We ran DFT (r2SCAN) on La3Hf on amorphous HfO2 (remark: a learned potential made the glass; this method failed a lab check: effective work function on HfO₂) and found that its effective work function is 3.33 eV. When the Sb3Y/HfO2 interface is calculated with DFT (r2SCAN) (remark: a learned potential made the glass; this method failed a lab check: effective work function on HfO₂), the effective work function is 3.88 eV. We ran DFT (r2SCAN) on Ta3Pt on amorphous HfO2 (remark: a learned potential made the glass; this method failed a lab check: effective work function on HfO₂) and found that its effective work function is 3.78 eV. When the NbW/HfSiO4 interface is calculated with DFT (r2SCAN) (remark: a learned potential made the glass; this method failed a lab check: effective work function on HfO₂), the effective work function is 4.17 eV. When the Tc3Rh/ZrO2 interface is calculated with DFT (r2SCAN) (remark: a learned potential made the glass; this method failed a lab check: effective work function on HfO₂), the effective work function is 4.29 eV. We ran DFT (r2SCAN) on the Hf3Sr/ZrO2 interface (remark: a learned potential made the glass; this method failed a lab check: effective work function on HfO₂) and found that its effective work function is 3.58 eV. We ran DFT (r2SCAN) on the Sc3Mg/ZrO2 interface (remark: a learned potential made the glass; this method failed a lab check: effective work function on HfO₂) and found that its effective work function is 3.54 eV. When the Bi3Ni/ZrO2 interface is calculated with DFT (r2SCAN) (remark: a learned potential made the glass; this method failed a lab check: effective work function on HfO₂), the effective work function is 4.32 eV. We ran DFT (r2SCAN) on the MnNb/Al2O3 interface (remark: a learned potential made the glass; this method failed a lab check: effective work function on HfO₂) and found that its effective work function is 3.92 eV. We ran DFT (r2SCAN) on AgCd on amorphous SiO2 (remark: a learned potential made the glass) and found that its effective work function is 3.86 eV, its metal work function after separation from the dielectric is 3.99 eV and its work per unit area to separate the interface without relaxation is 0.206 J/m^2. When Al3In on amorphous ZrO2 is calculated with DFT (r2SCAN) (remark: a learned potential made the glass; this method failed a lab check: effective work function on HfO₂), the effective work function is 3.61 eV. We ran DFT (r2SCAN) on the Zr3Al/SiO2 interface (remark: a learned potential made the glass) and found that its effective work function is 3.67 eV, its metal work function after separation from the dielectric is 3.44 eV and its work per unit area to separate the interface without relaxation is 2.57 J/m^2. We ran DFT (r2SCAN) on the BaW/Al2O3 interface (remark: a learned potential made the glass; this method failed a lab check: effective work function on HfO₂) and found that its effective work function is 3.33 eV. We ran DFT (r2SCAN) on the Ru3Y/ZrO2 interface (remark: a learned potential made the glass; this method failed a lab check: effective work function on HfO₂) and found that its effective work function is 3.79 eV. When NbV on amorphous SiO2 is calculated with DFT (r2SCAN) (remark: a learned potential made the glass), the effective work function is 3.91 eV, the metal work function after separation from the dielectric is 3.87 eV and the work per unit area to separate the interface without relaxation is 2.23 J/m^2. When the Mo3Hf/SiO2 interface is calculated with DFT (r2SCAN) (remark: a learned potential made the glass), the effective work function is 3.93 eV, the metal work function after separation from the dielectric is 3.70 eV and the work per unit area to separate the interface without relaxation is 2.31 J/m^2. We ran DFT (r2SCAN) on the Ag3Ni/HfO2 interface (remark: a learned potential made the glass; this method failed a lab check: effective work function on HfO₂) and found that its effective work function is 4.14 eV. When the Y/SiO2 interface is calculated with DFT (r2SCAN) (remark: a learned potential made the glass), the effective work function is 3.22 eV and the metal work function after separation from the dielectric is 2.92 eV. We ran DFT (r2SCAN) on the Ga3Sr/SiO2 interface (remark: a learned potential made the glass) and found that its effective work function is 3.11 eV, its metal work function after separation from the dielectric is 2.58 eV and its work per unit area to separate the interface without relaxation is 1.81 J/m^2. When the AlSi/Al2O3 interface is calculated with DFT (r2SCAN) (remark: a learned potential made the glass; this method failed a lab check: effective work function on HfO₂), the effective work function is 3.85 eV. We ran DFT (r2SCAN) on the Ba3Hf/HfO2 interface (remark: a learned potential made the glass; this method failed a lab check: effective work function on HfO₂) and found that its effective work function is 3.34 eV. When the SnZr/Al2O3 interface is calculated with DFT (r2SCAN) (remark: a learned potential made the glass; this method failed a lab check: effective work function on HfO₂), the effective work function is 4.04 eV. We ran DFT (r2SCAN) on the Fe3Sn/HfO2 interface (remark: a learned potential made the glass; this method failed a lab check: effective work function on HfO₂) and found that its effective work function is 4.42 eV. We ran DFT (r2SCAN) on the PdTa/Al2O3 interface (remark: a learned potential made the glass; this method failed a lab check: effective work function on HfO₂) and found that its effective work function is 4.28 eV. When Co3Au on amorphous Al2O3 is calculated with DFT (r2SCAN) (remark: a learned potential made the glass; this method failed a lab check: effective work function on HfO₂), the effective work function is 4.64 eV. We ran DFT (r2SCAN) on the IrPb/SiO2 interface (remark: a learned potential made the glass) and found that its effective work function is 3.99 eV, its metal work function after separation from the dielectric is 3.92 eV and its work per unit area to separate the interface without relaxation is 0.077 J/m^2.